Simulation summary

Within HSE06+BSE, gadolinium vanadate (GdVO₄) (#141) (remark: doubtful) is found to have a ground-state direct-exciton binding energy of 1.347 eV and a BSE refractive index at 589 nm of 2.147. A 2D slab of nickel dioxide (NiO₂) was studied in HSE06+BSE, where its ground-state direct-exciton binding energy equals 1.230 eV and its lowest dipole-allowed exciton energy equals 2.503 eV.